Simulation summary

According to DFT-PBEsol, Pd substituting for Ni in SrNi2Zn3 [P6/mmm] (1 in 12) has a density of states within about 0.4 eV of the Fermi level of 0.501 states/eV per atom.

At the DFT-r2SCAN level, a titanium dopant on a zirconium site (Ti<sub>Zr</sub>) in yttrium zirconium nitride (YZrN<sub>2</sub>) [R-3m] (substitution level 1/7) shows a density of states within about 0.4 eV of the Fermi level of 0.241 states/eV per atom.

At the DFT-HSE06 level, Ir3SeSTe4 [Cm] shows a density of states within about 0.4 eV of the Fermi level of 0.146 states/eV per atom.

At the HSE03 level, a neutral silver-on-copper antisite defect (Ag<sub>Cu</sub>) in intermetallic Au<sub>4</sub>AgCu<sub>2</sub> [Pbam] (28-site supercell) shows a density of states within about 0.4 eV of the Fermi level of 0.261 states/eV per atom.

At the DFT-HSE06 level, a neutral indium-on-selenium antisite defect (In<sub>Se</sub>) (3-fold site) in iridium indium selenide (Ir<sub>4</sub>InSe<sub>8</sub>) [I-4m2] (26-site supercell) shows a density of states within about 0.4 eV of the Fermi level of 0.139 states/eV per atom.

At the r2SCAN-L level, Hf8PtAu15Al8 [F-43m] (remark: doubtful) shows a density of states within about 0.4 eV of the Fermi level of 0.272 states/eV per atom.

At the DFT-HSE06 level, a palladium dopant on a cobalt site (Pd<sub>Co</sub>) in strontium cobalt germanide (SrCo<sub>3</sub>Ge<sub>2</sub>) [P6/mmm] (substitution level 1/18) shows a density of states within about 0.4 eV of the Fermi level of 0.315 states/eV per atom.

At the PBEsol+SOC level, a neutral vacant uranium site (Va<sub>U</sub>) in AuCu3-type UPb<sub>3</sub> [Pm-3m] (32-site supercell) (remark: not the ground state; doubtful) shows a density of states within about 0.4 eV of the Fermi level of 1.483 states/eV per atom, a net spin moment of the cell of 13.24 μB, a largest spin moment on one atom of 1.887 μB and a largest orbital moment on one atom, in size of 3.301 μB.